Relaxed structures from a DFT study of Pt on Si's site next to interstitial Na in Si (Fd-3m)

They can include metastable forms and reference structures, such as a clean host or a free molecule. Learned potentials proposed many of the starting structures, and made any amorphous part.

A periodic cell (NaPtSi255, charge -1), relaxed in r2SCAN:
257
Lattice="-10.8885 10.8885 10.8885 10.8885 -10.8885 10.8885 10.8885 10.8885 -10.8885" pbc="T T T"
Si 10.891 8.169 -8.169
Si 8.176 10.893 -8.17
Si 9.533 6.811 -6.804
Si 6.822 9.535 -6.802
Si 10.891 5.45 -5.445
Si 16.322 5.448 -5.443
Si 5.453 5.468 -5.441
Si 8.176 8.171 -5.44
Si 5.469 10.902 -5.436
Si 4.084 4.11 -4.082
Si 9.531 4.088 -4.086
Si 14.967 4.084 -4.085
Si 6.825 6.81 -4.069
Si 12.25 6.807 -4.078
Si 9.534 9.527 -4.073
Si 6.824 12.258 -4.08
Si 4.214 9.573 -3.951
Si 5.44 2.736 -2.725
Si 16.331 2.726 -2.727
Si 8.178 5.443 -2.714
Si 13.605 5.441 -2.718
Si 2.725 5.468 -2.713
Si 10.891 8.163 -2.71
Si 2.73 10.902 -2.696
Si 8.178 10.893 -2.711
Si 5.444 13.605 -2.721
Si 5.518 8.159 -2.647
Si 4.076 1.371 -1.368
Si 1.365 4.098 -1.355
Si 6.809 4.086 -1.357
Si 12.255 4.072 -1.358
Si 17.683 4.082 -1.351
Si 14.962 6.799 -1.351
Si 4.07 17.683 -1.379
Si 4.097 6.81 -1.341
Si 9.539 6.795 -1.343
Si 1.363 9.535 -1.343
Si 6.855 9.532 -1.31
Si 4.086 12.258 -1.341
Si 2.719 2.728 0.001
Si 8.166 2.717 0
Si 13.602 2.698 0.007
Si -0.002 5.448 0.011
Si 5.451 5.443 0.012
Si 10.892 5.419 0.015
Si 16.319 5.435 0.013
Si 2.726 8.171 0.01
Si 8.2 8.163 0.035
Si 13.603 8.16 0.012
Si -0.004 10.893 0.01
Si 5.455 10.893 0.012
Si 2.72 13.616 0.01
Si 0.004 16.329 -0.004
Si 5.432 16.332 -0.007
Si 2.718 19.051 -0.011
Si 12.287 1.287 1.376
Si 1.361 1.363 1.359
Si 6.785 1.369 1.358
Si 17.701 1.362 1.355
Si 9.547 4.037 1.382
Si -1.36 4.084 1.366
Si 4.079 4.088 1.366
Si 14.966 4.059 1.366
Si 1.361 6.811 1.367
Si 6.823 6.795 1.374
Si 12.25 6.788 1.371
Si -1.366 9.529 1.367
Si 4.093 9.527 1.369
Si 9.549 9.53 1.384
Si 1.361 12.25 1.367
Si 6.812 12.259 1.368
Si -1.357 14.973 1.363
Si 4.078 14.976 1.365
Si 1.359 17.695 1.357
Si -1.356 20.418 1.357
Si 10.797 -2.439 2.632
Si 5.434 -2.717 2.718
Si 13.673 -0.145 2.659
Si 2.72 0 2.719
Si 8.14 0.013 2.715
Si 10.903 2.643 2.737
Si 0.002 2.723 2.724
Si 5.434 2.728 2.724
Si 16.326 2.698 2.731
Si -2.727 5.441 2.727
Si 2.721 5.45 2.725
Si 8.18 5.419 2.726
Si 13.604 5.416 2.729
Si -0.003 8.169 2.725
Si 5.456 8.163 2.726
Si 10.898 8.157 2.732
Si -2.727 10.888 2.727
Si 2.725 10.888 2.725
Si 8.174 10.895 2.727
Si 0.001 13.611 2.725
Si 5.444 13.617 2.725
Si -2.712 16.336 2.721
Si 2.719 16.338 2.723
Si 9.487 -3.992 4.041
Si 14.957 1.287 4.046
Si 4.077 -4.077 4.083
Si 15.012 -3.992 4.126
Na 12.249 -3.938 4.083
Si 1.361 -1.359 4.084
Si 6.788 -1.353 4.081
Pt 12.249 -1.275 4.084
Si 9.541 1.287 4.121
Si -1.356 1.362 4.084
Si 4.077 1.362 4.083
Si 12.249 4.037 4.084
Si 1.361 4.087 4.084
Si 6.808 4.072 4.089
Si 17.69 4.072 4.078
Si -1.366 6.807 4.082
Si 4.087 6.807 4.085
Si 9.536 6.788 4.084
Si 14.962 6.788 4.083
Si 1.361 9.529 4.084
Si 6.815 9.528 4.084
Si -1.364 12.251 4.084
Si 4.085 12.251 4.083
Si -4.078 14.987 4.088
Si 1.361 14.975 4.084
Si 2.719 -2.719 5.448
Si 0.002 0 5.448
Si 5.434 0.004 5.448
Si 13.595 2.643 5.43
Si -2.713 2.728 5.443
Si 2.719 2.723 5.443
Si 8.172 2.698 5.436
Si 0 5.45 5.442
Si 5.448 5.441 5.44
Si 10.894 5.416 5.438
Si 16.318 5.419 5.441
Si -2.734 8.163 5.441
Si 2.725 8.169 5.442
Si 8.177 8.16 5.437
Si 13.6 8.157 5.435
Si -0.004 10.888 5.443
Si 5.448 10.888 5.44
Si -2.722 13.617 5.442
Si 2.72 13.611 5.442
Si 8.156 13.617 5.437
Si 10.815 -5.436 5.518
Si 8.135 -2.702 5.467
Si 13.701 -2.44 5.535
Si 10.825 -0.145 5.508
Si 9.486 -6.819 6.847
Si 6.784 -4.079 6.811
Si 12.291 -3.992 6.846
Si 4.077 -1.359 6.81
Si 12.211 1.287 6.791
Si 1.36 1.363 6.808
Si 6.797 1.362 6.812
Si 14.951 4.037 6.785
Si -1.358 4.088 6.801
Si 4.081 4.084 6.801
Si 9.532 4.059 6.801
Si -4.102 6.795 6.793
Si 1.36 6.811 6.8
Si 6.814 6.799 6.797
Si 12.248 6.788 6.796
Si -1.372 9.527 6.798
Si 4.088 9.529 6.8
Si 9.546 9.526 6.786
Si -4.091 12.259 6.799
Si 1.36 12.25 6.8
Si 6.807 12.251 6.801
Si 9.44 -1.352 6.892
Si -5.479 8.163 8.132
Si 8.196 10.891 8.137
Si 10.896 -8.16 8.176
Si 8.144 -5.428 8.189
Si 5.428 -2.721 8.181
Si 10.865 -2.702 8.198
Si 2.717 0 8.171
Si 8.104 0.007 8.229
Si 0.002 2.728 8.166
Si 5.438 2.726 8.166
Si 10.896 2.698 8.16
Si -2.73 5.443 8.155
Si 2.723 5.448 8.156
Si 8.179 5.435 8.154
Si 13.606 5.419 8.152
Si -0.005 8.171 8.157
Si 5.459 8.167 8.151
Si 10.895 8.16 8.155
Si -2.734 10.893 8.155
Si 2.725 10.893 8.157
Si 0.001 13.616 8.157
Si 9.532 -9.525 9.526
Si 9.521 -4.079 9.548
Si 1.361 -1.361 9.538
Si -1.355 1.371 9.535
Si 4.078 1.363 9.53
Si 9.52 1.362 9.536
Si -4.087 4.086 9.524
Si 1.356 4.098 9.522
Si 6.815 4.082 9.518
Si 12.243 4.072 9.525
Si -1.376 6.81 9.508
Si 4.088 6.81 9.507
Si 9.536 6.799 9.518
Si -4.134 9.532 9.477
Si 1.358 9.535 9.51
Si 6.847 9.528 9.485
Si -1.365 12.258 9.508
Si 4.089 12.251 9.52
Si 6.762 -1.361 9.57
Si -2.797 8.159 10.814
Si 5.506 10.896 10.827
Si 8.171 -8.163 10.89
Si 8.151 -2.721 10.904
Si 0.004 0.007 10.897
Si 5.414 0.003 10.919
Si -2.719 2.736 10.892
Si 2.714 2.729 10.879
Si 8.167 2.726 10.894
Si -0.004 5.468 10.88
Si 5.466 5.461 10.867
Si 2.744 8.186 10.858
Si 8.181 8.167 10.874
Si -10.885 10.888 10.884
Si -5.457 10.893 10.878
Si -0.009 10.902 10.863
Si -1.493 9.573 12.118
Si -1.362 4.11 12.249
Si 4.124 4.069 12.208
Si -4.104 6.81 12.236
Si 6.825 6.81 12.244
Si 1.318 6.896 12.209
Si -6.813 9.527 12.24
Si 4.169 9.536 12.163
Si 6.795 -4.089 12.259
Si 4.063 -1.363 12.269
Si 1.36 1.375 12.256
Si 6.803 1.363 12.255
Si 2.795 5.452 13.537
Si 5.432 -2.729 13.618
Si 2.713 0.008 13.62
Si -0.002 2.745 13.609
Si 5.453 2.729 13.619
Si -2.732 5.468 13.608
Si 5.475 8.186 13.588
Si 1.361 -1.361 14.972
Si 6.795 -1.361 14.972
Si -1.356 1.375 14.972
Si 4.077 1.375 14.972
Si -4.089 4.098 14.967
Si 1.361 4.104 14.972
Si 0.008 0.008 16.324
Si 5.436 0.007 16.329
Si 2.723 2.745 16.335
Si 4.061 -1.359 17.672
Si 1.361 1.375 17.688
Si 2.717 0.007 19.047
Si 1.36 -1.361 20.406
